B5NP4 (space group Cm), neutral B vacancy (site 1 of 5), 30-atom cell, from the pure elements
functional: PBE+D3(BJ)
remark: doubtful: it includes the strain energy of another functional's geometry
energy of formation: 3.61 eV

rock salt PbSe (space group Fm3̄m), neutral selenium antisite on the lead site, supercell size: 32 atoms, chemical potential limit: Pb-rich
functional: PET-OMat-S (machine-learned potential)
energy of formation: 3.70 eV

InAgTe₂ (space group R3m), neutral indium vacancy, vs. pure elements, 28 atoms/cell
functional: DFT-r2SCAN
remark: doubtful: it includes the strain energy of another functional's geometry
energy of formation: 1.87 eV

Ga₅InP₆ (space group P1), neutral gallium vacancy (site 4 of 5), vs. pure elements, 24 atoms/cell
functional: DFT-PBEsol
remark: doubtful: it includes the strain energy of another functional's geometry
energy of formation: 4.24 eV

NiCoSi₄ (space group Imma), neutral nickel vacancy (site 2 of 2), vs. pure elements, 24 atoms/cell
functional: DFT-PBE
energy of formation: 2.63 eV

HfMoC (space group Pnma), neutral Hf vacancy, 24-atom cell, from the pure elements
functional: DFT-PBE
energy of formation: 4.12 eV

Zn₂Cd₃MgO₆ (space group P3m1), neutral oxygen self-interstitial, vs. pure elements, 36 atoms/cell
functional: DFT-PBE
energy of formation: 0.97 eV

Mo₂W₃ (space group I4/mmm), neutral tungsten vacancy (next to 4 Mo and 4 W), supercell size: 25 atoms, chemical potential limit: W-rich
functional: PET-OMat-S (machine-learned potential)
energy of formation: 3.15 eV

In₂Ga₃Sb₅ (space group R3m), neutral gallium antisite on the antimony site (site 1 of 5), vs. pure elements, 30 atoms/cell
functional: RPBE+D3
remark: doubtful: it includes the strain energy of another functional's geometry
energy of formation: 0.89 eV

Sn₂GeSeTe₂ (space group P3m1), neutral tin antisite on the selenium site, vs. pure elements, 24 atoms/cell
functional: PET-OMAD-S (machine-learned potential)
energy of formation: 1.21 eV

Al₅GaN₆ (space group P3m1), neutral aluminum vacancy (site 1 of 5), vs. pure elements, 48 atoms/cell
functional: DFT-PBEsol
energy of formation: 9.26 eV

ScInSi2O7 (space group C2), neutral O vacancy (site 4 of 4), 33-atom cell, from the pure elements
functional: DFT-PBEsol
energy of formation: 5.33 eV